Compound	Symmetry	System	Method	Remark	Surface energy [J/m2]
Zr3RhGa5	P-62m	(10-10) slab, 11.4 Å film	HISS	doubtful: it includes the strain energy of another functional's geometry	1.6
FeCo4Ni8	C2/m	(001) slab, 10.1 Å film	EAM (force field)	-	2.3
CaNiSi3	I4mm	(100) slab, 8.1 Å film	BEEF-vdW	doubtful: it includes the strain energy of another functional's geometry	1.0
Ti5Mo	P-1	(001) slab, 6.6 Å film	r2SCAN+SOC	-	2.0
PbAl2ZrO6	P-3m1	(11-20) slab, 5.2 Å film	MACE-MPA-0 (machine-learned potential)	-	0.4
La2Mn2CGe2	C2/m	(010) slab, 6.1 Å film	HSE06	doubtful: it includes the strain energy of another functional's geometry	0.4
Y2Rh2Zn	Immm	(010) slab, 5.8 Å film	r2SCAN+D3(BJ)	-	1.7
CaMgS2	Cmcm	(001) slab, 13.7 Å film	PBEsol+D3(BJ)	doubtful: it includes the strain energy of another functional's geometry	0.6
Lu5Ir2	C2/c	(110) slab, 11.6 Å film	vdW-DF2	doubtful: it includes the strain energy of another functional's geometry	1.1
ScZn2	P6/mmm	(11-20) surface, 6.4 Å film	HSE06	doubtful: it includes the strain energy of another functional's geometry	1.5
MgMnP	P4/nmm	(100) slab, 5.6 Å film	HSE06	doubtful: it includes the strain energy of another functional's geometry	0.8
In5P3As2	R-3m	(11-20) surface, 3.9 Å film	GGA-PBEsol	-	0.6
Sr4GaBi	C2/c	(001) surface, 12.3 Å film	r²SCAN	-	0.5
half-Heusler HoNiBi	-	(110) slab, 4.5 Å film	PBEsol+SOC	-	1.1
Zr3Fe	P4/mmm	(110) slab, 6.8 Å film	EAM (force field)	-	1.8
Y3CBi	P4/mbm	(100) slab, 10.3 Å film	PET-OMAD-S (machine-learned potential)	doubtful	0.9
MgRuRhSi	F-43m	(110) slab, 8.4 Å film	LDA	doubtful: it includes the strain energy of another functional's geometry	2.1
Pb4CdS5	Immm	(100) slab, 4.1 Å film	GGA-PBEsol	doubtful: the cells may differ in a second way, such as a distortion that only some of them made, so their differences needn't come from the stated change	0.3
Cu8P	I4/mmm	(100) slab, 15.1 Å film	r2SCAN+D3(BJ)	-	2.2
Hf2ZrCN2	Immm	(100) slab, 9.7 Å film	HSE06	doubtful: it includes the strain energy of another functional's geometry	3.3
YbCr2Si2	I4/mmm	(100) slab, 3.7 Å film	r²SCAN	doubtful	1.4
InSn3Bi	P2_1/m	(100) slab, 7.7 Å film	r²SCAN	doubtful: it includes the strain energy of another functional's geometry	0.3
BaYAg2	P4/mmm	(110) slab, 5.3 Å film	PET-OMAD-S (machine-learned potential)	-	0.6
AgCu	R-3m	(11-20) slab, 5.5 Å film	vdW-DF-cx	-	1.6
β-beryllium nitride	-	(10-10) slab, 7.4 Å film	r2SCAN+D3(BJ)-ATM	-	2.1
Ag2Cu2In	R-3m	(10-11) slab, 10.0 Å film	LDA	doubtful: it includes the strain energy of another functional's geometry	0.7
CaMgGe	Pnma	(001) slab, 4.1 Å film	PET-OMat-S+D3(BJ) (machine-learned potential)	-	0.9
Rh3Pd	P4/mmm	(110) slab, 5.7 Å film	r²SCAN	-	2.3
CuHgO2	C2/m	(010) slab, 4.5 Å film	GGA-PBEsol	-	1.3
tin ditelluride	Pa-3	(110) slab, 10.6 Å film	LDA	doubtful: it includes the strain energy of another functional's geometry	0.3
Mn3B4	Immm	(100) slab, 5.8 Å film	SevenNet-l3i5 (machine-learned potential)	-	2.3
La5YAs6	C2/m	(010) surface, 6.4 Å film	LDA	doubtful: it includes the strain energy of another functional's geometry	1.4